Computed values

Crystal; Case; Functional; Remark; Rh 3d5/2 BE (vs. EF, one-point calibration to experiment) [eV]; Rh 3d5/2 chemical shift referenced to the substrate's own Rh 3d5/2 line [eV]
clean (111) surface of rhodium; "surface Rh atom (bonded to 9 Rh, and to Al of the adsorbate; level with the adsorbate-free surface's top heavy atom) beside reacted AlHMe2 (split into C2H6Al (on Rh) and H (on Rh)), θ = 1.01 nm⁻²"; PBEsol ΔSCF on r2SCAN+rVV10 geometries; "its lab check passed, but had no case like this; other products may be lower"; 306.81; -0.41